First-principles data

r2SCAN shifted to the HSE06 gap gives Pa2S5 in C2/c a theoretical excess of the optical onset over the energy gap of 0.11 eV, an energy at which direct absorption first reaches 10 per micrometre of 1.71 eV, a direct absorption coefficient at 589 nm of 25 per μm and an ideal solar cell efficiency for a 0.5 μm thick absorber with direct absorption only of 28.7 %.